Formula; Space group; Case; Functional; Calculated band gap [eV]
Au₂Ti; I4/mmm; +1.2% shear, axes [100] and [001]; PBEsol; 0.00